Computed values

TlSrCl3 (space group Pnma) by r2SCAN+rVV10 -> G-modulus 8 GPa, Young's modulus 21 GPa
CdGaON (space group Pna21) by r2SCAN+rVV10 -> G-modulus 49 GPa, Young's modulus 131 GPa
TiTaB₃ (space group Cmcm) by r2SCAN -> G-modulus 245 GPa, Young's modulus 568 GPa
K₂CaPbO₄ (space group P2/c) by r2SCAN+rVV10 -> G-modulus 46 GPa, Young's modulus 117 GPa
CuGeAsS (space group R3m) by r2SCAN+rVV10 -> G-modulus 40 GPa, Young's modulus 103 GPa
TiTc₂Sb (space group Fm3̄m) by r2SCAN -> G-modulus 108 GPa, Young's modulus 281 GPa
ScZr4N6 (space group C2/m) by r2SCAN -> G-modulus 141 GPa, Young's modulus 345 GPa
ordered In₀.₈₇₅Al₀.₁₂₅As (space group F4̄3m) by r2SCAN+rVV10 -> G-modulus 30 GPa, Young's modulus 78 GPa
Pd₈SbAs₂ (space group C2/m) by r2SCAN -> G-modulus 32 GPa, Young's modulus 90 GPa
CaV(PO₄)₂ (space group C2/m) by r2SCAN+U -> G-modulus 58 GPa, Young's modulus 141 GPa
Y₂AgSe (space group Cmcm) by r2SCAN+rVV10 -> G-modulus 34 GPa, Young's modulus 89 GPa
Sc₂Ti₂O₇ (space group C2/m) by r2SCAN -> G-modulus 65 GPa, Young's modulus 173 GPa
Nb₅Mo (space group C2/m) by r2SCAN+rVV10 -> G-modulus 33 GPa, Young's modulus 93 GPa
TiVI₆ (space group R3) by r2SCAN -> G-modulus 7 GPa, Young's modulus 17 GPa
Ba₂ScPaO₆ (space group Fm3̄m) by r2SCAN -> G-modulus 72 GPa, Young's modulus 184 GPa
Sr₄Ca₁₁VO₁₆ (space group I4/mmm) by r2SCAN -> G-modulus 75 GPa, Young's modulus 184 GPa
Ga₄O₂(BO₄)(BO₃) (space group Pmn2₁) by r2SCAN -> G-modulus 67 GPa, Young's modulus 173 GPa
HfPtZn (space group Cmcm) by r2SCAN -> G-modulus 60 GPa, Young's modulus 161 GPa
Rb₄CdP₂ (space group R3̄m) by r2SCAN+rVV10 -> G-modulus 7 GPa, Young's modulus 19 GPa
Ti₃SiN₂ (space group P6₃/mmc) by PBEsol -> G-modulus 140 GPa, Young's modulus 346 GPa
YHf₃N₄ (space group Pm3̄m) by r2SCAN+rVV10 -> G-modulus 176 GPa, Young's modulus 431 GPa
CaCuAs2O7 (space group P21/c) by PBEsol -> G-modulus 37 GPa, Young's modulus 95 GPa
BaCaCl4 (space group P2/c) by r2SCAN+rVV10 -> G-modulus 13 GPa, Young's modulus 33 GPa
hcp Ni (space group P63/mmc) by r2SCAN -> G-modulus 93 GPa, Young's modulus 243 GPa [expt.: Ni (Fm-3m): shear modulus 77 GPa; Ni (fcc, Fm-3m): Young's modulus 214 GPa]
BaPd₂Zn₂ (space group I4/mmm) by r2SCAN -> G-modulus 21 GPa, Young's modulus 58 GPa
Cr₃(PO₄)₂ (space group P2₁/c) by r2SCAN+U+rVV10 -> G-modulus 46 GPa, Young's modulus 121 GPa
Ti4Sb3 (space group I-43d) by r2SCAN -> G-modulus 63 GPa, Young's modulus 158 GPa
Nb₃CP (space group Cmcm) by r2SCAN -> G-modulus 116 GPa, Young's modulus 300 GPa
KYbSe₂ (space group R3̄m) by r2SCAN+rVV10 -> G-modulus 23 GPa, Young's modulus 58 GPa
AgCuS (space group Pnma) by r2SCAN -> G-modulus 18 GPa, Young's modulus 48 GPa
TbZn2Ga2 (space group I4/mmm) by r2SCAN -> G-modulus 57 GPa, Young's modulus 141 GPa
GaVF6 (space group R-3) by r2SCAN+rVV10 -> G-modulus 46 GPa, Young's modulus 102 GPa